InGa2S3 (space group C2/m, #12) | HSE06+D3(BJ) | theoretical VBM–CBM gap 2.09 eV
HfTiVTa2C5 (space group Pm, #6), under biaxial strain of +1.6% in the (001) plane | hybrid DFT (HSE06) | theoretical VBM–CBM gap 0.00 eV